| Compound | Symmetry | System | Theory | Remark | ΔE_sub [eV] |
|---|---|---|---|---|---|
| GaAl2N2As | P3m1 | Hg_Al defect (site 3 of 4), on 1 of 16 sublattice sites | LDA | doubtful: it includes the strain energy of another functional's geometry | 3.30 |
| NbMoSi2C4 | P3m1 | P_Si defect (site 1 of 2), on 1 of 8 sublattice sites | PBEsol | - | 0.53 |
| Nb3Rh | Pm-3n | Cu substituting for Rh, 1 in 8 | PET-OMat-S (machine-learned potential) | - | 1.67 |
| HfZrCTe | P-3m1 | Ta_Hf defect, on 1 of 8 sublattice sites | PBEsol | - | 1.17 |
| IrNiSi | F-43m | Ga substituting for Si, 1 in 8 | PET-OMat-S (machine-learned potential) | - | 1.64 |
| BaLa2ZnS5 | I4/mcm | Ce substituting for La, 1 in 8 | PET-OMat-S (machine-learned potential) | - | 0.50 |
| monoclinic yttrium oxide | C2/m | Pb_Y defect (site 2 of 3), on 1 of 12 sublattice sites | PET-OMat-S (machine-learned potential) | - | 7.07 |
| D022 vanadium trialuminide | - | Ta_Al defect (site 2 of 2), on 1 of 27 sublattice sites | r2SCAN | - | 1.64 |
| Sr2Zn5Sn3 | Cmm2 | Ca_Sr defect (next to 4 Sn and 12 Zn), on 1 of 6 sublattice sites | HSE06 | - | 0.29 |
| MoVSn2S8 | P3m1 | Te_S defect (site 2 of 8), on 1 of 32 sublattice sites | SevenNet-l3i5 (machine-learned potential) | doubtful: it includes the strain energy of another functional's geometry | 0.98 |
| cesium uranate | I4/mmm | vanadium replacing uranium, on 1 of 5 sublattice sites | PBEsol | - | 5.17 |
| VRh | P4/mmm | Mn_V defect, on 1 of 16 sublattice sites | PBEsol | - | 0.31 |
| In7GaP4As4 | Pmm2 | S_As defect (next to 4 In), on 1 of 8 sublattice sites | HSE06 | doubtful: it includes the strain energy of another functional's geometry | 0.47 |
| TaMoTe4 | - | Sb_Te defect (site 2 of 4) in a sheet, on 1 of 24 sublattice sites | LDA | doubtful: it includes the strain energy of another functional's geometry | 0.94 |
| Sr5Cu3 | Fmmm | Zn substituting for Cu (8-fold site), 1 in 12 | WC | doubtful: it includes the strain energy of another functional's geometry | -0.45 |
| strontium aluminum niobate | Fm-3m | Zn_Al defect, on 1 of 4 sublattice sites | MACE-MPA-0+D3(BJ) (machine-learned potential) | - | 5.43 |
| Ca2Ir4ZnGe3 | C222 | Ga_Ge defect (5-fold site), on 1 of 9 sublattice sites | PBEsol | - | 0.36 |
| LaRhAsO | P4/nmm | Pb_As defect, on 1 of 8 sublattice sites | SevenNet-0 (machine-learned potential) | - | 1.74 |
| YSc3In2N6 | P-3m1 | Sn substituting for In, 1 in 8 | r²SCAN+SOC | doubtful: it includes the strain energy of another functional's geometry | 0.85 |
| tribarium silicate | I4/mcm | Lu_Ba defect (8-fold site), on 1 of 12 sublattice sites | PBEsol+D3(BJ) | doubtful: it includes the strain energy of another functional's geometry | 1.89 |
| Gd2Ni12As7 | P-6 | Sc substituting for Gd (18-fold site), 1 in 4 | SevenNet-0 (machine-learned potential) | - | 0.52 |
| Ga3AlBAs5 | Imm2 | Pb_Al defect, on 1 of 5 sublattice sites | PET-OMat-S (machine-learned potential) | - | 1.91 |
| Sc3ZrGe2C2 | P3m1 | Mg_Sc defect (site 1 of 3), on 1 of 12 sublattice sites | PET-OMAD-S (machine-learned potential) | - | 1.79 |
| MgZn2Al2 | I4/mmm | Ni_Zn defect, on 1 of 10 sublattice sites | LDA | doubtful: it includes the strain energy of another functional's geometry | -0.79 |